Calculated properties

| Crystal | Symmetry | Theory | Remark | Mixing energy relative to Li2ZnGeSe4 and Na2ZnGeSe4 in the Pc structure [meV per atom] |
|---|---|---|---|---|
| Ge1 Li1 Na1 Se4 Zn1 | No. 7 | optB88-vdW | doubtful: it includes the strain energy of another functional's geometry | 23.48 |